First-principles data

PBE run on Y4Ga3BN8 (space group Pm), fixed In4Ga3BN8 cell finished: ⟨dNN⟩ = 1.920 Å, mean bond length between the Y site and its 4 nearest neighbours = 2.228 Å
PBEsol run on Cr3FeO6 (space group R3), -2% biaxial strain in the (0001) plane finished: magnetization M = 0.20 μB/atom